First-principles data

crystal, space group, case, method, remark, result
triclinic ordered MoS0.5Se0.75Te0.75, P1, "substitutional Br on the Te site (Br_Te) (site 3 of 3), site fraction 1/6", MS-B86bl, doubtful: it includes the strain energy of another functional's geometry, substitution energy E_sub 1.00 eV
orthorhombic IrB(1 0 0) surface, Pnma, film thickness 11.5 Å, hybrid DFT (HSE06), doubtful: it includes the strain energy of another functional's geometry, E_surf 1.14 J/m^2
tetragonal YInV2O8, I-4m2, "substitutional Sn on the vanadium site (Sn_V) (site 2 of 2), site fraction 1/6", DFT (r2SCAN), -, total spin moment per cell 1 μB; largest on-site spin moment 0.140 μB
tetragonal Ra2HgAs2, P4/mbm, -, DFT (r2SCAN), -, D(E) averaged from about 0.4 eV below to about 0.4 eV above EF 0.429 states/eV per atom
monoclinic HfSn3S6Se2, C2/m, "substitutional As on the S site (As_S) (next to 3 Sn), site fraction 1/12", DFT (r2SCAN), -, total spin moment per cell 1 μB; largest on-site spin moment 0.368 μB
rhombohedral PbB2ZrO6, R-3, "neutral B vacancy defect (Vac_B), 30 atoms/cell", hybrid DFT (HSE06), -, calculated maximum gap around the Fermi energy 3.216 eV; calculated HOMO-LUMO gap 0.970 eV; total spin moment per cell 1 μB; largest on-site spin moment 0.268 μB
tetragonal MnFe3Ni(1 1 0) surface, I4mm, film thickness 9.8 Å, DFT (r2SCAN), -, calculated band gap 0.00 eV
tetragonal SrPt2GaGe, P4/nmm, -, r²SCAN+D3(BJ), -, formation enthalpy -0.90 eV per atom
Zr3Rh2PdAl2In, Amm2, -, hybrid DFT (HSE06), -, calculated band gap 0.00 eV
rhombohedral VTlF2(11-20) surface, R-3m, film thickness 4.9 Å, r²SCAN+D3(BJ)-ATM, -, workfunction 3.19 eV
rhombohedral Hf3TiNbN5, R3m, "neutral antisite Hf on the Nb sublattice (Hf_Nb), pure-element reservoirs, 40-atom supercell", DFT-PBEsol, doubtful, defect formation energy -1.47 eV
VMo2TaS8, Pmm2, "neutral S vacancy (next to 2 Mo and 1 V), 24-atom cell", DFT-PBEsol, -, D(E) averaged from about 0.4 eV below to about 0.4 eV above EF 0.462 states/eV per atom